Computed values

We ran vdW-DF3-opt2 on a Pb-on-Mg substitution in Mg<sub>4</sub>As<sub>3</sub> [I-43d] (sublattice concentration 1/16) (remark: doubtful: it includes the strain energy of another functional's geometry) and found that its ΔE<sub>sub</sub> is 1.36 eV. We ran PET-OMat-S (machine-learned potential) on a Zr-on-Nb substitution in TiNbV<sub>4</sub> [F-43m] (sublattice concentration 1/4) and found that its ΔE<sub>sub</sub> is 0.44 eV. We ran HSE on a Si-on-O substitution in rutile SnO<sub>2</sub> (sublattice concentration 1/16) and found that its ΔE<sub>sub</sub> is 6.63 eV. We ran N12 on F substituting for N (site 2 of 2) in Hf4ZnN3 [P63/mmc] (1 in 18) (remark: doubtful: it includes the strain energy of another functional's geometry) and found that its ΔE<sub>sub</sub> is 0.97 eV. When Ge substituting for Si in Sc3SiC [Pm-3m] (1 in 8) is calculated with r²SCAN, the ΔE<sub>sub</sub> is -0.36 eV. We ran LDA on a Hg-on-In substitution in YTl<sub>2</sub>InBr<sub>6</sub> [R3] (sublattice concentration 1/4) (remark: doubtful: it includes the strain energy of another functional's geometry) and found that its ΔE<sub>sub</sub> is 1.28 eV. We ran r²SCAN+SOC on Al substituting for Si in TaNiSi [R-3m] (1 in 8) and found that its ΔE<sub>sub</sub> is 0.14 eV. We ran AM05 on Sn substituting for Pd in B2 PdAl [Pm-3m] (1 in 16) (remark: doubtful: it includes the strain energy of another functional's geometry) and found that its ΔE<sub>sub</sub> is 2.93 eV.